bare W(110), reaction Mo(MeCp)(CO)2(NO) → O* + C8H7MoNO2* (Mo(MeCp)(CO)2(NO) = dicarbonyl(methylcyclopentadienyl)(nitrosyl)molybdenum) at a full inhibitor layer of butanethiol (bound by BuSH → C4H9* + S* + ½ H2; 2.7 per nm²), less one molecule per cell,, 1.48 nm² cell, gas at 10 Pa by transition-state theory on rev-vdW-DF2//r2SCAN+rVV10 (remark: not checked against measurements; an upper limit; with estimated vibrations) => log10 of the reaction probability per surface collision at 250 °C 0.0
pristine TiN(100), reaction RuCp2 → C10H9Ru* + H* (by C-H scission, on the surface's metal atoms; RuCp2 = bis(cyclopentadienyl)ruthenium) at a full inhibitor layer of aniline (bound by aniline → C6H6N* + ½ H2; 4.5 per nm²), 1.78 nm² surface unit cell, gas-phase pressure of 10 Pa by transition-state theory on optB88-vdW//r2SCAN+rVV10 (remark: not checked against measurements; from a constrained structure, not a true saddle; with estimated vibrations) => log10 of the reaction probability per surface collision at 250 °C -33.4
ligand-exchange pathway from Si(OCH3)4 + AlH3 to SiH(OCH3)3 + AlH2(CH3O) in the gas phase by transition-state theory with Eckart tunneling on ωB97M-V//ωB97X-D3(BJ) (remark: not checked against measurements; overstated, as the saddle lies below the reactants) => log10 per-collision reaction probability (HPL, 100 °C) -1.3, log10 per-collision reaction probability (HPL, 200 °C) -1.9, log10 per-collision reaction probability (HPL, 300 °C) -2.3, log10 per-collision reaction probability (HPL, 400 °C) -2.5
hydroxylated monoclinic ZrO2(-111) with 4.5 bridging OH nm⁻², reaction O-H* + HfCl4 → O-HfCl3* + HCl at a full inhibitor layer of trimethoxy(propyl)silane (bound by Si(nPr)(OMe)3 + H* → SiC5H13O2* + CH4O; 2.3 per nm²), less one molecule per cell,, 1.33 nm² surface unit cell, gas-phase pressure of 10 Pa by transition-state theory on optB88-vdW//r2SCAN+rVV10 (remark: not checked against measurements; no saddle was found; the products lie above the transition state; with estimated vibrations) => log10 of the reaction probability per surface collision at 250 °C 0.0
the gas-phase silylation MoF5 + SiH4 → Mo(SiH3)F4 + HF by transition-state theory with Eckart tunneling on ωB97M-V//ωB97X-D3(BJ) (remark: not checked against measurements) => log10 per-collision reaction probability (HPL, 100 °C) -23.9, log10 per-collision reaction probability (HPL, 200 °C) -19.8, log10 per-collision reaction probability (HPL, 300 °C) -17.0, log10 per-collision reaction probability (HPL, 400 °C) -15.0
pristine Ru(0001), reaction CF3C2H4SH → C3H4F3S* + H* (by S-H scission), 1.01 nm² surface unit cell, gas-phase pressure of 10 Pa by transition-state theory on r2SCAN+rVV10 (remark: this method missed its lab check on sticking probabilities; an upper limit; no saddle was found) => log10 of the reaction probability per surface collision at 250 °C 0.0
gas-phase proton-transfer reaction BCl3 + HI → BCl2I + HCl by transition-state theory with Eckart tunneling on ωB97M-V//ωB97X-D3(BJ) (remark: this method missed its lab check on rates) => log10 per-collision reaction probability (HPL, 100 °C) -18.8, log10 per-collision reaction probability (HPL, 200 °C) -15.5, log10 per-collision reaction probability (HPL, 300 °C) -13.4, log10 per-collision reaction probability (HPL, 400 °C) -11.8
gas-phase silylation Ir(C2H4)2Cp + SiH4 → Ir(C2H4)2(SiH3) + CpH by transition-state theory with Eckart tunneling on ωB97M-V//ωB97X-D3(BJ) (remark: not checked against measurements) => log10 per-collision reaction probability (HPL, 100 °C) -21.8, log10 per-collision reaction probability (HPL, 200 °C) -18.0, log10 per-collision reaction probability (HPL, 300 °C) -15.5, log10 per-collision reaction probability (HPL, 400 °C) -13.7
the gas-phase oxidative addition Co(CO)2(NO) + CH4 → CoH(CH3)(CO)2(NO) by transition-state theory with Eckart tunneling on ωB97M-V//ωB97X-D3(BJ) (remark: this method missed its lab check on rates; spin-contaminated; may be far slower at low pressure) => log10 per-collision reaction probability (HPL, 100 °C) -22.6, log10 per-collision reaction probability (HPL, 200 °C) -18.7, log10 per-collision reaction probability (HPL, 300 °C) -16.1, log10 per-collision reaction probability (HPL, 400 °C) -14.3
amorphous Si3N4 with 4.3 NH2 and 4.3 NH per nm², reaction N-H* + Ru(EtCp)(dmpd) → N-Ru(EtCp)* + Hdmpd (Ru(EtCp)(dmpd) = (2,4-dimethylpentadienyl)(ethylcyclopentadienyl)ruthenium) at a full inhibitor layer of acetylacetone (enol) (bound by Hacac + NH2* → C5H7O2* + NH3; 3.4 per nm²), less one molecule per cell,, 1.16 nm² cell, gas at 10 Pa by transition-state theory on optB88-vdW//r2SCAN+rVV10 (remark: not checked against measurements; a higher saddle may lie on the way; from a constrained structure, not a true saddle; its edge-sharing tetrahedra may be unusually reactive; one patch of a glass that a learned potential made; the constraint may raise the top; the slab has a lower form; with estimated vibrations) => log10 of the reaction probability per surface collision at 250 °C -21.9
pristine Mo(110), reaction Mo(NMe2)4 → C8H23MoN4* + H* (by C-H scission; Mo(NMe2)4 = tetrakis(dimethylamido)molybdenum) at a full inhibitor layer of bis(dimethylamino)dimethylsilane (bound by SiMe2(NMe2)2 → SiC6H17N2* + ½ H2; 2.0 per nm²), 1.54 nm² surface unit cell, gas-phase pressure of 10 Pa by transition-state theory on rev-vdW-DF2//r2SCAN+rVV10 (remark: not checked against measurements; the inhibitors move aside, over an unknown barrier; with estimated vibrations) => log10 of the reaction probability per surface collision at 250 °C -20.7
gas-phase reaction HCl + Si(NH2)4 → NH3 + SiCl(NH2)3, second reactant: a molecular model of an amino group; surface modeled: silicon nitride by transition-state theory with Eckart tunneling on ωB97M-V//ωB97X-D3(BJ) (remark: not checked against measurements; overstated, as the saddle lies below the reactants) => log10 per-collision reaction probability (HPL, 100 °C) -1.8, log10 per-collision reaction probability (HPL, 200 °C) -2.3, log10 per-collision reaction probability (HPL, 300 °C) -2.6, log10 per-collision reaction probability (HPL, 400 °C) -2.8
bimolecular oxidative-addition reaction between MoBr4(g) and NH3(g) producing MoH(NH2)Br4(g) by transition-state theory with Eckart tunneling on ωB97M-V//ωB97X-D3(BJ) (remark: this method missed its lab check on rates; needs a change of spin, so may be far slower; may be far slower at low pressure) => log10 of the fraction of collisions leading to reaction at 100 °C (singlet path, high-pressure limit) -29.0, log10 of the fraction of collisions leading to reaction at 200 °C (singlet path, high-pressure limit) -23.8, log10 of the fraction of collisions leading to reaction at 300 °C (singlet path, high-pressure limit) -20.4, log10 of the fraction of collisions leading to reaction at 400 °C (singlet path, high-pressure limit) -17.9
wurtzite-phase ZnO(0001) hydroxylated to a coverage of 5.6 bridge-bonded OH per nm², reaction OH* + BuSH → SBu* + H2O (BuSH = butanethiol), 1.08 nm² surface unit cell, gas-phase pressure of 10 Pa by transition-state theory on rev-vdW-DF2//r2SCAN+rVV10 (remark: this method missed its lab check on sticking probabilities; an upper limit; no saddle was found; the polar slab has an unscreened field; with estimated vibrations) => log10 of the reaction probability per surface collision at 250 °C 0.0
gas-phase reaction between MoOF4 and BCl3 yielding the addition product Mo(BCl2O)ClF4 by transition-state theory with Eckart tunneling on ωB97M-V//ωB97X-D3(BJ) (remark: not checked against measurements; may be far slower at low pressure) => log10 per-collision reaction probability (HPL, 100 °C) -14.5, log10 per-collision reaction probability (HPL, 200 °C) -12.6, log10 per-collision reaction probability (HPL, 300 °C) -11.3, log10 per-collision reaction probability (HPL, 400 °C) -10.4
ligand-exchange pathway from SiH2Cl2 + BH3 to SiH3Cl + BH2Cl in the gas phase by transition-state theory with Eckart tunneling on ωB97M-V//ωB97X-D3(BJ) (remark: not checked against measurements) => log10 per-collision reaction probability (HPL, 100 °C) -10.8, log10 per-collision reaction probability (HPL, 200 °C) -9.5, log10 per-collision reaction probability (HPL, 300 °C) -8.6, log10 per-collision reaction probability (HPL, 400 °C) -7.9